DFT results

We ran HSE06 on LaYRu2Pb2Si2 (P-1) and found that its calculated bandgap is 0.00 eV.